First-principles data

Formula; Symmetry; Case; Functional; Remark; Result
Pb3Sc4O9 (lead scandium oxide); R-3; -; M06-SX; -; computed lowest direct bandgap 3.640 eV
ordered YAl0.5In0.5Br4; P-1; -; r²SCAN+rVV10; without LO-TO splitting; highest-frequency Γ mode without LO–TO splitting 214 1/cm
CuLi4NBrCl; Imm2; -; DFT-r2SCAN; -; total (electronic + ionic) dielectric constant 9.0
Ti-Mo-Al compound Ti2MoAl3; Cmmm; -; DFT-PBEsol; without LO-TO splitting; highest-frequency Γ mode without LO–TO splitting 340 1/cm
HfSSe; P3m1; (0001) biaxial strain, ε = +2%; rVV10; -; "energy relative to the unstrained structure 8.427 meV per atom; ⟨σ∥⟩ (tension positive) 2.700 GPa"
SrAu2AlSn; Imm2; -; DFT-r2SCAN; -; "density ρ 8.892 g/cc; mean NN distance 2.732 Å; unit-cell edge length a 4.493 Å; lattice parameter b 4.546 Å; length of lattice vector c 11.47 Å; average nearest-neighbor distance at the 5-coordinate Al site 2.628 Å"
B2NP; Pmn21; uniaxially strained by -2.25% along [010]; GFN1-xTB (tight binding); -; "energy relative to the unstrained structure 7.289 meV per atom; uniaxial stress (tension positive) -11.80 GPa"
ordered SnSi0.5Ge0.5Se3; R3; -; DFT (LDA); -; compression modulus 54 GPa
Y2AsO2; I4/mmm; -; DFT-r2SCAN; -; ΔHf -2.97 eV/atom
MgAg2SiS3Se; Cm; -; DFT-PBEsol; -; minimum optical phonon frequency ω_min at the Γ point (imaginary modes negative) 42.15 1/cm
Sc-Zr-Sn compound ScZr3Sn2; P-4m2; -; DFT-r2SCAN; -; "ρab (phonon-limited, 300 K) 55.51 micro-ohm cm; phonon resistivity ρph parallel to c at T = 300 K 151.5 micro-ohm cm; total EPC strength λ 0.501; average distance an electron travels between collisions at 300 K 2.666 nm"
Ag2SnSe3 (silver tin selenide); Imm2; -; DFT-PBEsol; -; ΔHf -0.19 eV/atom
KLiS (potassium lithium sulfide); P4/nmm; -; DFT-PBEsol; -; compression modulus 31 GPa
double perovskite Ba2ScTaO6; Fm-3m; -; DFT-r2SCAN; -; minimum optical phonon frequency ω_min at the Γ point (imaginary modes negative) 112.5 1/cm
Zn3BeS2Te2; Amm2; -; DFT-r2SCAN; -; total (electronic + ionic) dielectric constant 9.7
Ti2Sn2PtS10; P-3m1; -; r²SCAN+rVV10; -; atomic volume 20.8 Å^3/atom
Mg2Ga2S5 (magnesium gallium sulfide); P-3m1; -; r²SCAN+D3(BJ); without LO-TO splitting; highest-frequency Γ mode without LO–TO splitting 476 1/cm
Sr3Ti2SnO9 (strontium titanium tin oxide); P-3m1; -; CAM-B3LYP; -; atomic volume 12.3 Å^3/atom
Al2BP3; P3m1; +3% uniaxial strain along [0001]; DFT-r2SCAN; -; "unit-cell edge length a 3.631 Å; length of lattice vector c 9.397 Å; density ρ 2.441 g/cc; mean NN distance 2.187 Å; d_min(B–first shell) 2.003 Å; maximum distance from B to its first-shell neighbors 2.194 Å"
wurtzite MgTe; P63mc; -; DFT-PBEsol; without LO-TO splitting; highest-frequency Γ mode without LO–TO splitting 261 1/cm
Hf2SnS2Se4; P3m1; +2% uniaxial strain along [11-20]; HSE06+D3(BJ); -; minimum optical phonon frequency ω_min at the Γ point (imaginary modes negative) 21.98 1/cm
Li3PS4; I-43m; -; DFT-PBEsol; -; total (electronic + ionic) dielectric constant 59.8
Zr-Ta-Ir-Rh compound Zr6Ta3Ir2Rh; Cmmm; -; DFT (LDA); doubtful: it includes the strain energy of another functional's geometry; enthalpy of mixing ΔH_mix from the P4/mmm end members Zr2TaRh and Zr2TaIr -4.272 meV per atom
Cd2Mg4TeSe5; P1; uniaxially strained by -1% along [001]; rVV10; -; computed VBM–CBM gap 1.51 eV
CdZn6S7 (cadmium zinc sulfide); R3m; shear strain of +1.8% between the [11-20] and [0001] directions; DFT-PBEsol; without LO-TO splitting; highest-frequency Γ mode without LO–TO splitting 345 1/cm
bcc SF6; Im-3m; at 8 GPa; MACE-MPA-0+D3(BJ) (machine-learned potential); without LO-TO splitting; highest-frequency Γ mode without LO–TO splitting 829 1/cm
kesterite SnCu2BeSe4; -; -; DD-RSH-CAM; -; computed VBM–CBM gap 1.60 eV
Sc-Nb-Mn compound ScNb2Mn3; P4/mmm; pressurized to 4 GPa; r²SCAN+SOC; doubtful: the cells may be in different spin or electronic states, so their differences needn't come from the stated change; "DOS within ~0.2 eV of EF 0.936 states/eV per atom; largest atomic spin magnetic moment 3.172 μB; maximum absolute local orbital moment 0.018 μB"
Co2GaGe2; P-3m1; -; DFT-HSE06; -; compression modulus 158 GPa
AgLiTeBr6; R3; -; PET-MAD-S 1.6+D3(BJ) (machine-learned potential); -; atomic volume 28.4 Å^3/atom
Nb3Rh; Pm-3n; +0.75% biaxial strain in the (001) plane; DFT-r2SCAN; -; "DOS within ~0.2 eV of EF 0.657 states/eV per atom; energy relative to the unstrained structure 2.596 meV per atom; ⟨σ∥⟩ (tension positive) 3.242 GPa"
K3Mg2F7 (potassium magnesium fluoride); I4/mmm; -; DFT-r2SCAN; -; total (electronic + ionic) dielectric constant 6.0